Simulation summary

LiPaICl4 in C2/m | DFT-HSE06 | theoretical band gap: 3.01 eV
Ag6Zn2Ga in C2/c | DFT-r2SCAN | states at the Fermi level per eV per atom of its element (Ag 4d): 0.044 | states at the Fermi level per eV per atom of its element (Zn 3d): 0.004 | states at the Fermi level per eV per atom of its element (Ga 4s): 0.16 | states at the Fermi level per eV per atom of its element (Ga 4p): 0.46